Au2CdSiS3Se (space group No. 8) by GW (G0W0 from HSE06) => computed band-gap energy 1.94 eV
Co4IrAl5 (space group P4/mmm) by MACE-MPA-0 (machine-learned potential) => bulk modulus B 200 GPa
CdTiGa2 intermetallic (space group No. 123) by WC => D(E) averaged from about 0.2 eV below to about 0.2 eV above EF 0.349 states/eV per atom, ⟨vF⟩ 6.091 10⁵ m/s, Voigt–Reuss–Hill shear modulus 55.57 GPa, E_Hill 141.9 GPa, elastic stiffness coefficient c11 171.3 GPa, elastic stiffness coefficient c12 72.38 GPa
lead ruthenium sulfide PbRu2S6 (space group No. 162), at a pressure of 6 GPa by SCAN+rVV10 => mean atomic volume 17.6 Å3/atom
cesium potassium indium bromide CsK2InBr4 (space group No. 139), at a pressure of 4 GPa by GLLB-SC => mh* (harmonic average over directions) 0.373 m₀
ScCu2Al3 intermetallic (space group No. 191) by PBEsol+U => D(E) averaged from about 0.2 eV below to about 0.2 eV above EF 0.290 states/eV per atom
HfTaSe4 (space group P-3m1), on the lattice of TaPtSe4 by r2SCAN+D3(BJ) => average nearest-neighbour interatomic distance 2.615 Å, average nearest-neighbor distance at the 6-coordinate Hf site 2.626 Å
AuPF6 (space group No. 15) by optB86b-vdW => computed minimum direct energy gap 2.592 eV
anticotunnite Li2O, uniaxial strain ε = +0.75% along [001] by PBEsol+D3(BJ) (remark: doubtful) => mh* (harmonic average over directions) 1.496 m₀
LaTaN2O (space group No. 69), uniaxial strain ε = -3% along [100] by r²SCAN => mean atomic volume 12.9 Å3/atom
MgNi2Sb (space group Fm-3m) by LDA (remark: doubtful: it includes the strain energy of another functional's geometry) => ΔEf -0.26 eV atom⁻¹
WSn3S5Se3 (space group No. 8) by HSE => computed band-gap energy 0.00 eV
nickel vanadium germanide Ni4V2Ge5 (space group No. 72), uniaxial strain ε = +1% along [100] by r2SCAN+rVV10 => D(E) averaged from about 0.4 eV below to about 0.4 eV above EF 0.640 states/eV per atom
strontium nickel chloride SrNiCl6 (space group No. 148) by HSE => ΔEf -1.16 eV atom⁻¹
Y4IrTe3 (space group Cmmm), P2/m order by r²SCAN => mean atomic volume 28.7 Å3/atom
NbMo3Se6Te2 (space group No. 156), at a pressure of 6 GPa by r2SCAN+D3(BJ) => lattice parameter a 3.325 Å, lattice constant c 25.02 Å, crystal density 7.693 g cm⁻³, average nearest-neighbour interatomic distance 2.553 Å, distance from niobium to the closest atom in its first coordination shell 2.540 Å, largest Nb–ligand distance in the first coordination shell 2.744 Å